- β-silicon nitride, scandium substitutional on silicon, charge 0, spin 1/2, about Cs symmetry, nucleus: Si with 4 N at 1.66 to 1.77 Å, 3.61 Å from the atom with the most spin, mean of 2 alike: r2SCAN on HSE06 geometries (remark: the isotropic part lacks core polarization) isotropic ²⁹Si hyperfine coupling a 4.53 MHz, axial ²⁹Si hyperfine coupling b (A∥ = a + 2b) -0.27 MHz
- the gas-phase abstraction SiH(N(CH3)2)3 + Br → SiH(N(CH2)(CH3))(N(CH3)2)2 + HBr: ωB97X-D3(BJ) C-H distance (reacting bond in the first reactant) 1.10 Å, C-H Mayer bond order (reacting bond in the first reactant) 0.95, Hirshfeld charge on the C at the reaction site in the first reactant -0.06 e
- amorphous SiO2 surface model (OH coverage = 4.1 nm⁻²), band of the rock of CH3 bonded to C (mixed with the N-C stretch of CH2 bonded to C and N; C-C stretch of CH3 bonded to C; the lower in wavenumber of 2 such; one mode per cell) at the reacting site before the step O-H* + (O)2Hf(NEtMe)2* → (O)3Hf(NEtMe)* + HNEtMe (earlier: Hf(NEtMe)4 binds at O-H and loses NEtMe as HNEtMe, then the grafted group loses NEtMe as HNEtMe to another O-H), computational cell 1.5 nm² in area: rev-vdW-DF2 (remark: not checked against measurements; one small patch, and a learned potential made the glass) infrared intensity (per cell, field normal to the surface) 17 km/mol
- undercoordinated Si site (three C neighbors, one dangling bond) to which Cl has been added near the boundary between Al2O3 and 4H-SiC(0001), 0.9 Å deep in 4H-SiC, interface 1, Si-face (0001) 4H-SiC/Al2O3: r2SCAN (remark: one site in one model; the site was built around H, so may be tight; a lower structure may be missing; the passivant also bonds to other atoms; not checked against measurements) passivation reaction energy (negative if exothermic) exchanging atoms with Cl2 molecules (Fermi level at mid-gap of 4H-SiC) -3.12 eV, passivation reaction energy (negative if exothermic) from HCl, releasing 1/2 H2 (Fermi level at mid-gap of 4H-SiC) -2.15 eV
- Si0.5Ge0.5(100) with Si–OH and Ge–H on every dimer, alternating sides along the dimer row, Si atom (in C3H9Si; bonded to 3 C, and to O of the surface) of reacted SiHMe3 (split into C3H10OSi (with OH from the slab, with no bond to the surface) and H (on Si)), θ = 0.82 nm⁻²: HSE06 ΔSCF on r2SCAN+rVV10 geometries (remark: not checked against measurements; one random arrangement of the alloy; other products may be lower) core-level Si 2p3/2 binding-energy shift (relative to Si bonded to H and 3 C in gaseous SiHMe3) -0.79 eV
- molybdenum phosphide (P-6m2), osmium diffusion by exchange with a vacancy, substituting for Mo, as a complex with a vacant Mo site: optB86b-vdW on r2SCAN geometries (remark: not checked against measurements; a structure wasn't relaxed in its final electronic state; activation energies built on it missed their lab check) migration barrier (within the (001) plane) 3.97 eV, upper bound on the migration barrier (in all three dimensions) 5.61 eV, top of the highest hop in which the guest moves (above the lowest guest-vacancy pair) 2.89 eV
- amorphous In-Ga oxide (In:Ga = 2:1), O atom (bonded to 3 In and 1 Ga; 2.93 Å from the defect) at interstitial H (charge +1; as a hydroxyl; nearest metals In at 2.5 Å, In at 2.5 Å, In at 2.8 Å, In at 3.0 Å and In at 3.1 Å): LAK on r2SCAN geometries (remark: such values missed their lab check; a learned potential made the glass) quadrupole coupling C_Q of ¹⁷O 1.91 MHz
- hydroxylated wz-ZnO(0001) with 5.6 bridging OH per nm², reaction OH* + HCOOH → O2CH* + H2O (surface group's replacement), slab model with a 1.08 nm² lateral cell: RPBE//r2SCAN+rVV10 (remark: not checked against measurements; the polar slab has an unscreened field) reaction energy (from the separated reactants to the separated products, at the best site found) -0.73 eV
- CHCCHCHO adsorbed on Pt(111): optB88-vdW//rev-vdW-DF2 (remark: the same calculation in rev-vdW-DF2 missed its lab check) formation energy (against CH4(g), H2O(g) and H2(g)) 4.96 eV
- the reaction CH3CH2OH* → CH3CH2O* + H* on Mo(110) precovered with 1.8 CH2CHCHCH2 per nm², 1.12 nm² cell: optB88-vdW//rev-vdW-DF2 (remark: the same calculation in rev-vdW-DF2 missed its lab check on clean surfaces' barriers; the layer has a lower arrangement that the search missed; any barrier to entering the layer is left out) energy of the transition state relative to the gas-phase reactant -0.60 eV
- diffusion of Pd along the Rh(111)–α-quartz SiO2(0001) coincidence boundary, SiO2 being O-terminated, 13:4 supercell match, relative rotation 13.9°, with the strain (-1.5% and -1.5%) applied to SiO2: PBEsol (remark: the same calculation in r2SCAN missed its lab check; an idealized interface) segregation energy from its most stable site in bulk Rh (negative if bound) -0.50 eV
- bare h-La2O3(0001), surface O atom (bonded to 4 La; 1.0 Å below the adsorbate-free surface's top heavy atom) beside reacted SiH2Cl2 (split into ClH2Si (on La and O) and Cl (on La)), θ = 0.83 nm⁻²: r2SCAN on r2SCAN+rVV10 geometries (remark: other products may be lower; a little less sure, as it converged slowly) Bader charge of O (with the core hole, counting its charge) -0.85 e
- unmodified iridium (111), ordered monolayer of the thiol C12H10S (R-SH → RS* + ½ H2, R = biphenyl-4-yl), 5.24 molecules/nm², 2 per cell: optB88-vdW on rev-vdW-DF2 geometries (remark: not checked against measurements; noisy by about 0.05 eV) work function of the uncoated surface 5.77 eV
- nickel monoaluminide (Pm-3m), bismuth substitutional on nickel, chemical-potential range limited by precipitation of the pure elements or by vacancies forming spontaneously, without other compounds as competing phases: PBEsol on r2SCAN geometries (remark: not checked against measurements; may not be converged with the cell's size) solution energy (Ni-rich, Bi from bulk Bi) 5.22 eV, solution energy (Al-rich, Bi from bulk Bi) 4.10 eV
- Cu(111) (clean surface), C atom (bonded to 3 H and C; one of 6 alike) of intact adsorbed SiH2(NHtBu)2, θ = 0.67 nm⁻²: r2SCAN on r2SCAN+rVV10 geometries (remark: the hole is probably overscreened in this small cell; a charge-transfer final state, so the main line may lie higher) Bader charge of C (with the core hole, counting its charge) -1.10 e, adsorbate's gain of Bader electrons with the core hole (which overstates the charge transfer) 0.49
- wurtzite gallium(III) nitride, calcium-arsenic pair (Ca_Ga–As_N), lowest-energy configuration for each charge state: DD-r2SCAN (remark: not checked against measurements) relaxation volume (charge 0) 26.5 Å³, slope of the formation energy with tensile biaxial strain in the (001) plane (charge 0) -715 meV/%, slope of the formation energy with tensile strain under uniaxial stress along [100] (charge 0) -241 meV/%
- amorphous In-Ga oxide (In:Ga = 1:2), O atom (bonded to 2 In and 1 Ga at 1.82 to 2.10 Å), defect-free, quenched sample 8: HSE06 on r2SCAN geometries (remark: such values missed their lab check; a learned potential made the glass) quadrupole coupling C_Q of ¹⁷O 5.86 MHz
- reaction NiCp(NO)* → Ni(cyclo[CCHCHCHCH])(NO)* + H* on Ni-terminated δ-Ni2Si(100) (axes b < a < c) precovered with 13.4 Si per nm², slab area 1.05 × 10⁻¹⁴ cm² per cell: harmonic transition-state theory on optB88-vdW//rev-vdW-DF2 (remark: the same calculation in rev-vdW-DF2 missed its lab check on clean surfaces' barriers; the surface itself rearranges; may be too fast, as any rise to the separated fragments isn't counted) log10 of the reaction probability per collision from the gas (300 °C) 0.0
- lanthanum disilicide (I41/amd), vacancy-oxygen pair (V_La–O_i): r2SCAN + defect scattering theory (remark: not checked against measurements; probably only metastable against splitting into two defects) residual resistivity in the dilute limit (averaged over directions) 24.4 μΩ cm per at.%, residual resistivity in the dilute limit (along a) 22.0 μΩ cm per at.%, residual resistivity in the dilute limit (along c) 29.3 μΩ cm per at.%
- amorphous oxide of Ga and Zn in the atomic ratio 1:2, O atom (neighbours Zn at 1.95 Å (which has 4 O), Zn at 1.98 Å (4 O), Zn at 2.01 Å (4 O), Zn at 2.02 Å (3 O); 3.26 Å from the defect) at an O vacancy (charge 0; the missing O was bonded to 4 Zn; nearest metals Zn at 1.5 Å, Zn at 1.6 Å, Zn at 1.9 Å, Zn at 2.2 Å and Zn at 3.1 Å): r2SCAN with a full core hole (remark: such values missed their lab check; a learned potential made the glass) shift of the onset of the O K-edge absorption (relative to the same atom without the defect) -0.38 eV, shift of the centroid of the O K-edge absorption (relative to the same atom without the defect) -0.06 eV
- AbbA BccB-to-AbbA CaaC sliding path of the Te-Ga-Ga-Se-Se-Ga-Ga-Te (bottom to top) Ga2SeTe bilayer of GaSe-type layers, stacking notation starts at the bottom, capitals mark anions: rev-vdW-DF2 (remark: not checked against measurements; sensitive to the choice of valence shells) interlayer binding energy 15.37 meV/Å², sliding barrier 18.39 meV per unit cell, sliding barrier per area 1.364 meV/Å², peak interlayer shear stress 305 MPa
- SiH4* + F* → SiH3* + HF* step on Si-terminated NbSi2(10-12) bearing a F precoverage of 16.3 atoms per nm², slab area 1.53 × 10⁻¹⁴ cm² per cell: harmonic transition-state theory on rev-vdW-DF2 (remark: this method missed its lab check on clean surfaces' barriers; the surface itself rearranges; it may split as it lands; the layer rearranges into a higher form than its reference, and a lower one may exist; the layer has a lower arrangement that the search missed; may include a further rebuilding of the surface; only an estimate, as no saddle converged) log10 of the forward rate constant in s⁻¹ (200 °C, per site at unit coverages) -16.1, log10 of the forward rate constant in s⁻¹ (300 °C, per site at unit coverages) -11.0, log10 of the forward rate constant in s⁻¹ (400 °C, per site at unit coverages) -7.5
- amorphous In-Ga-Zn-O (In:Ga:Zn = 3:1:2), O atom (bonded to 3 In and 1 Zn; 2.50 Å from the defect) at an O vacancy holding two H (charge +2; as one H on metal and a hydroxyl; the missing O was bonded to 1 In and 2 Zn; nearest metals Zn at 1.9 Å, Zn at 2.0 Å, In at 2.1 Å, In at 3.3 Å and Ga at 3.4 Å): HSE06 on r2SCAN geometries (remark: such values missed their lab check; a learned potential made the glass) quadrupole coupling C_Q of ¹⁷O 2.99 MHz
- monoclinic hafnium dioxide, tungsten-aluminum pair (W_Hf–Al_Hf), charge -2, spin 3/2, about C1 symmetry, nucleus: Hf with 7 O at 1.99 to 2.29 Å, 3.83 Å from the atom with the most spin: DD-PBE0 on HSE06 geometries (remark: hardly checked against measurements for such a metal; the isotropic part lacks core polarization) isotropic ¹⁷⁷Hf hyperfine coupling a 5.77 MHz, axial ¹⁷⁷Hf hyperfine coupling b (A∥ = a + 2b) -0.36 MHz
- bare NiSi(010), in the setting Pnma, whose b is the shortest axis, O atom (bonded to C; O-C 1.16 Å; one of 3 alike) of intact adsorbed Ni(CO)4, coverage 0.89 per nm²: r2SCAN+rVV10 (remark: the thin slab distorts; the surface is metastable, as it has a lower form; partly dissociated, with a bond stretched by over 18%; at best metastable, as a reacted form is lower) height above the adsorbate-free surface's top heavy atom 2.8 Å
- surface reaction Ta(CH3)3Cl2* → Ta(CH3)3Cl* + Cl* on aluminum-terminated Al3Ta(110) precovered with 5.0 C2H5/nm², slab area 1.4 × 10⁻¹⁴ cm² per cell: harmonic transition-state theory on RPBE//rev-vdW-DF2 (remark: the barrier may be too high, as the path starts above the reactants' lowest state; the layer rearranges into a higher form than its reference, and a lower one may exist; may be too fast, as any rise to the separated fragments isn't counted) log10 of the reaction probability per collision from the gas (300 °C, if the layer doesn't block it) -21.1
- reaction 1/2 [RuF5]2(g) + 6 Al(CH3)3(g) → RuAl(s) + 5 Al(CH3)2F(g) + 8 CH3(g): ωB97M(2) with measured sublimation enthalpies and rev-vdW-DF2's formation energy of the solid (remark: the same calculation in ωB97M-V missed its lab check) reaction enthalpy at 298 K 1.06 eV
- α-aluminium oxide (R-3c), rhenium substitutional on aluminum, charge +1, spin 3/2, about C3 symmetry, nucleus: Re with 6 O at 1.98 to 2.02 Å, part of the defect and with the most spin: DD-PBE0 on HSE06 geometries net spin on the atom (in its Voronoi cell) 2.293 electrons
- Aurivillius-phase SBT (Cmc21), lithium substitutional on strontium: HSE06 (remark: not checked against measurements) lowest stable charge -1 e
- solid In(C7H14NOS)3 (C7H14NOS has SMILES CC(C)N(C(=O)[S-])C(C)C), crystal of discrete molecules packed in P-1, 2 f.u. in the primitive cell: rev-vdW-DF2 (remark: this method missed its lab check on differences between like compounds; melting and decomposition are ignored; this method overstates metal-organics' vapor pressures, on average over tenfold; a very soft mode may overstate the entropy and pressure; this functional's sublimation energies depend on the pseudopotentials) log10 of the vapor pressure in Pa (200 °C) 0.3
- the gas-phase dissociative ionization e⁻ + BH(tBu)2 → BH(tBu) + tBu⁺ + 2 e⁻: CCSD(T)//ωB97X-D3(BJ) (remark: not checked against measurements) thermochemical threshold energy at 0 K 10.82 eV
- SiO2 on Si(001) under 1.5% biaxial compression, O atom (bonded to 2 Si at 1.62 to 1.66 Å with an angle of 130°; 3.3 Å from the defect's centre; 0.8 Å into the amorphous SiO2 from the interface) at a Si dangling bond (backed by three Si) (charge 0; spin moment 1 μB; 0.9 Å into the Si from the interface) in a stack: HSE06 (remark: one small model of the interface) intrinsic-atomic-orbital (IAO) charge of O (ground state) -0.89 e